DFT results

At the r²SCAN level, LuTaIr2 (I4/mmm, tetragonal) (NM calculation) shows a crystal density of 17.96 g/cm3, a cohesive energy of the solid of 7.25 eV per atom and a density of states at the Fermi energy of 0.795 per eV per atom.

According to r²SCAN, Li6Ni13Si6O32 (C2/m, monoclinic) has a crystal density of 4.86 g/cm3, an energy relative to competing phases of 53 meV/atom, a cohesive energy of the solid of 5.20 eV per atom and a density of states at the Fermi energy of 0.30 per eV per atom.

At the r²SCAN+U level, FeClF2 (C2221, orthorhombic) shows an E_form of -2.04 eV per atom.

At the r²SCAN level, LiMo3Te3 (P63/m, hexagonal) shows an E_form of -0.43 eV per atom.